With RPBE//rev-vdW-DF2, we obtain for the reaction SiH3Cl* → SiH2Cl* + H* on Co/Si-terminated CoSi(100) precovered with 3.4 CH2CHCH2 per nm² (1.17 nm² cell) (remark: the layer rearranges into a higher form than its reference, and a lower one may exist) a reverse reaction barrier with respect to separately adsorbed products of 0.58 eV, a saddle-point energy with respect to the gaseous reactant of 0.70 eV and a transition-state destabilization relative to the clean surface, both energies referenced to the gas (positive = less stable) of 1.09 eV.

Calculations on I transfer to the surface (SiH2I2* → SiH2I* + I*) on the Si-terminated CoSi2(111) slab with a preadsorbed Cl layer of 9.0 atoms nm⁻² (A = 1.12 nm²) with rev-vdW-DF2 (remark: this method missed its lab check on clean surfaces' barriers; the surface itself rearranges; the layer rearranges into a higher form than its reference, and a lower one may exist; may include a further rebuilding of the surface; only an estimate, as no saddle converged) yield a reverse reaction barrier with respect to separately adsorbed products of 1.17 eV.

Calculations on the decomposition of surface-bound H2 to 2 surface-bound hydrogen atoms on Ir(111) already carrying 5.8 N per nm² (A = 1.03 nm²) with r2SCAN+rVV10//rev-vdW-DF2 (remark: the same calculation in rev-vdW-DF2 missed its lab check on clean surfaces' barriers; the saddle is mainly another motion than the bond's breaking; the top lies below the separated reactants or products) yield a reverse reaction barrier with respect to separately adsorbed products of 1.06 eV and a saddle-point energy with respect to the gaseous reactant of -0.12 eV.

With r2SCAN+rVV10//rev-vdW-DF2, we obtain for the surface reaction Si2H6_ad → SiH3SiH2_ad + H_ad on Si-terminated MoSi2(112) (tetragonal phase) in the presence of 16.9 coadsorbed F per nm² (A = 1.24 nm²) (remark: the same calculation in rev-vdW-DF2 missed its lab check on clean surfaces' barriers; the surface itself rearranges; the layer rearranges into a higher form than its reference, and a lower one may exist; the layer has a lower arrangement that the search missed; may include a further rebuilding of the surface) a reverse reaction barrier with respect to separately adsorbed products of 0.75 eV.

Calculations on HCHO(a) → HCO(a) + H(a) on the Mo(110) surface with a preadsorbed chlorine density of 8.9 atoms/nm² (A = 1.12 nm²) with RPBE//rev-vdW-DF2 (remark: the layer rearranges into a higher form than its reference, and a lower one may exist) yield a reverse reaction barrier with respect to separately adsorbed products of 0.67 eV and a transition-state destabilization relative to the clean surface, both energies referenced to the gas (positive = less stable) of 2.43 eV.

Calculations on the elementary step HCOOH* → CHOH* + O* on the Ru(10-15) surface precovered by 2.4 Me-amd nm⁻² (1.69 nm² cell, Me-amd: N,N'-dimethylacetamidinate) with RPBE//rev-vdW-DF2 yield a reverse reaction barrier with respect to separately adsorbed products of 0.96 eV.

Calculations on the reaction Si2H6* → 2 SiH3* on Ni/Si-terminated NiSi(111) precovered with 1.9 dmap per nm² (1.54 nm² cell, dmap: 1-dimethylamino-2-propoxide) with optB88-vdW//rev-vdW-DF2 (remark: the same calculation in rev-vdW-DF2 missed its lab check on clean surfaces' barriers; the layer has a lower arrangement that the search missed) yield a reverse reaction barrier with respect to separately adsorbed products of 2.09 eV and a saddle-point energy with respect to the gaseous reactant of 0.15 eV.

With optB88-vdW//rev-vdW-DF2, we obtain for Cl elimination from adsorbed SiH2Cl2 to adsorbed SiH2Cl on Si-terminated PtSi(011) (lattice axes b < a < c) carrying 15.8 preadsorbed Si/nm² (A = 1.58 nm²) (remark: the same calculation in rev-vdW-DF2 missed its lab check on clean surfaces' barriers; the surface itself rearranges; the layer rearranges into a lower form than its reference; the search may have missed a lower arrangement of the layer) a reverse reaction barrier with respect to separately adsorbed products of 1.99 eV.